Computed values

AlLiS$_{2}$ (R-3m, no. 166) | PBEsol+U | CBM effective mass 0.51 m_0